formula & case & theory & remark & ETS − EIS, with the adsorbed reactant as initial state [eV] \\
\hline
elementary step CH3CH2CH2CH2* + * → CH3CH2CH2CH* + H* on Mo(110) & - & RPBE//rev-vdW-DF2 & - & 0.63 \\
reaction Si(CH3)(OC(CH3)(CHC(CH3)(O)))* → acac* + SiCH3* on Ru(0001) & acac: acetylacetonate & RPBE//rev-vdW-DF2 & - & 0.45 \\
the reaction Ir(MeCp)(chd)* → Ir(cyclo[C(CH2)CHCHCHCH])(chd)* + H* on Ir(111) precovered with 7.4 O per nm² & 1.61 nm² cell, chd: 1,3-cyclohexadiene & optB88-vdW//rev-vdW-DF2 & the same calculation in rev-vdW-DF2 missed its lab check on clean surfaces' barriers; an adsorbed state may be short-lived; the barrier may be too high, as the path starts above the reactants' lowest state & 1.26 \\
elementary step CH2N* + * → CH2* + N* on Rh(111) & - & RPBE//rev-vdW-DF2 & - & 1.55 \\